compound, symmetry, case, method, remark, result
amorphous SiO2 film surface with an areal OH density of 4.1/nm², -, "reaction O-[C4H12NSi]* + Ru(acac)3 → O-Ru(acac)2* + [C4H12NSi]acac (Ru(acac)3 = tris(acetylacetonato)ruthenium) at a full inhibitor layer of bis(dimethylamino)dimethylsilane (bound by SiMe2(NMe2)2 + H* → SiC4H12N* + C2H7N; 2.1 per nm²), supercell area of 1.45 nm²", r2SCAN+rVV10, not checked against measurements; a higher saddle may lie on the way; one patch of a glass that a learned potential made; the slab has a lower form, ΔE‡ relative to the separated reactants 2.66 eV
Al(dmap)I2 adsorbed on Al/Ni-terminated NiAl(110), -, dmap: 1-dimethylamino-2-propoxide, optB88-vdW//rev-vdW-DF2, "the same calculation in rev-vdW-DF2 missed its lab check; a bond is so stretched that an adsorbate may be little more than its pieces; some starts fell apart, so it may be short-lived", "adsorption energy E_ads (negative = bound) -1.76 eV; formation energy (against Al(s), CH4(g), H2O(g), NH3(g), HI(g) and H2(g)) -1.31 eV"
AlN(0001) with 75% of the surface Al atoms bearing NH2 and 25% bearing NH3, -, "reaction N-H* + Mo(NtBu)2(NMe2)2 → N-Mo(NtBu)2(NMe2)* + HNMe2 (Mo(NtBu)2(NMe2)2 = bis(tert-butylimido)bis(dimethylamido)molybdenum), supercell area of 1.00 nm²", HSE06-D3(BJ)//r2SCAN+rVV10, not checked against measurements; the gaseous product is hardly bound there; the polar slab has an unscreened field, adsorbed-product state energy with respect to the isolated reactants 0.24 eV
gaseous Cr(CO)3⁺, -, "sextet, cation of: tricarbonylchromium", ωB97X-D3(BJ), -, stockholder (Hirshfeld) charge on Cr 0.48 e; Hirshfeld charge q(CO) of each carbonyl ligand 0.17 e; net Hirshfeld spin population at the Cr site 4.45; Hirshfeld spin population per carbonyl ligand 0.18
single H atom inserted into amorphous Ni50Zr50, -, average over simulation cells, r2SCAN on a learned potential's geometries, a learned potential made the glass, mean hop length along the easiest endless path 1.3 Å
CH3CNCH3 adsorbed on Cu(111), -, -, rev-vdW-DF2, this method missed its lab check, "ΔEf (vs. CH4(g), NH3(g), H2(g)) 3.27 eV"
diamond cubic Si, Fd-3m, "interstitial Ge, charge +1, spin 1/2, about C3v symmetry, nucleus: Si with 4 Si at 2.35 to 2.36 Å, 4.51 Å from the atom with the most spin, mean of 3 alike", DD-PBE0 on HSE06 geometries, this charge is never the stable one; probably depends on the cell's size, integrated spin magnetization in the atom's Voronoi volume 0.017 electrons
orthorhombic NiSi, #62, "Ga solute, rich conditions defined by equilibrium with the elemental solids or by vacancy formation energies falling to zero, other intermetallic or compound phases disregarded", r2SCAN, this method missed its lab check; this route is in doubt, "equilibrium Ea for Si-vacancy-assisted diffusion from the ground-state site, Ni-rich 2.23 eV; equilibrium activation energy for diffusion by the Si vacancy mechanism, relative to its most stable site (Si-rich limit) 3.18 eV"
non-crystalline In–Ga–Zn oxide with [In]:[Ga]:[Zn] = 3:1:1, -, "In atom (bonded to 5 O; 3.30 Å from the defect) at an O vacancy holding two H (charge +2; as one H on metal and a hydroxyl; the missing O was bonded to 2 In and 2 Zn; nearest metals In at 2.0 Å, Zn at 2.2 Å, In at 2.4 Å, Zn at 2.7 Å and Zn at 3.1 Å)", LAK on r2SCAN geometries, "such values missed their lab check, which had only other elements; a learned potential made the glass", nuclear quadrupole interaction constant C_Q(¹¹⁵In) -275 MHz
cubic TiN, #225, "[010]-oriented step edge on the (100) face, unreconstructed, monatomic step, from vicinal (501), terrace width 10.5 Å", PBEsol, -, "relaxation-induced lowering of the step energy E_step per repeat unit along the edge 488 meV; broken-bond count per step-edge repeat length (terrace contribution subtracted, neighbour cut-off 2.53 Å) 2; step-edge repeat length 4.21 angstrom; step height 2.11 angstrom"
amorphous In-Ga oxide (In:Ga = 1:1), -, "O atom (bonded to 2 In and 2 Ga; 3.30 Å from the defect) at interstitial H (charge +1; as a hydroxyl; nearest metals Ga at 2.4 Å, In at 2.6 Å, Ga at 2.9 Å, In at 3.0 Å and In at 3.2 Å)", HSE06 on r2SCAN geometries, such values missed their lab check; a learned potential made the glass, electric quadrupole coupling constant C_Q of the O-17 nucleus 2.95 MHz
TaCl5 adsorbed on the amorphous InGaZnO4 surface carrying 6.9 OH per square nanometre, -, "coverage 0.86 per nm², reacted: split into TaCl4 (on In and O) and Cl (on Ga), 1 Ta-Cl bond opened", HSE06-D3//r2SCAN+rVV10, "not checked against measurements; one small patch, and a learned potential made the glass; the surface is metastable, as it has a lower form; other products may be lower", reactive adsorption energy E_ads vs. gas-phase adsorbate (more negative = stronger binding) -3.37 eV